formula & space group & case & theory & calculated smallest direct gap [eV] \\
\hline
In2Al2NP3 (11-20) & P3m1, No. 156 & 9.6 Å thick film & HSE06 & 1.565 \\